When the Zn_Co defect (4-fold site) in Co₇Ti₄Ge₆ (Im3̄m) (1 of 14 replaced) is calculated with r2SCAN, the lattice constant a is 7.617 Å, the mean distance from the doped site to its 4 nearest neighbours is 2.452 Å and the change in volume per atom is 1.038 %.

When a (100) film of InCuAu₃ (ca. 8 Å thick, in the ordered crystal's own setting) is calculated with PBEsol, the lattice constant a is 5.497 Å, the lattice constant b is 7.823 Å, the mean distance to the nearest neighbour is 2.644 Å and the height between the outermost atoms is 6.341 Å.

We ran r2SCAN on YGe₃ (Cmcm) and found that its lattice constant a is 4.022 Å, its lattice constant b is 21.11 Å, its lattice constant c is 3.897 Å, its density is 6.160 g/cm³, its mean distance to the nearest neighbour is 2.606 Å and its shortest distance between two atoms is 2.471 Å.

We ran r2SCAN on NbVF6 (Fm-3m) (remark: not the ground state) and found that its lattice constant a is 8.043 Å.

We ran r2SCAN on Sn₂GeSi₅ (Cmm2) and found that its lattice constant a is 8.088 Å, its lattice constant b is 8.110 Å and its lattice constant c is 5.781 Å.

When PtLa₈Ge₅ (I4̄) is calculated with r2SCAN, the lattice constant a is 9.258 Å and the lattice constant c is 9.555 Å.

We ran r2SCAN on the Te_Se defect in Zn₅SSe₄ (I4̄) (1 of 16 replaced) and found that its lattice constant a is 8.904 Å, its lattice constant c is 5.632 Å, its mean distance from the doped site to its 4 nearest neighbours is 2.593 Å and its change in volume per atom is 1.202 %.

We ran r2SCAN on AlCu₄Y₅ (P4/mmm) and found that its lattice constant a is 3.480 Å, its lattice constant c is 17.61 Å, its density is 5.652 g/cm³, its mean distance to the nearest neighbour is 3.008 Å and its shortest distance between two atoms is 2.987 Å.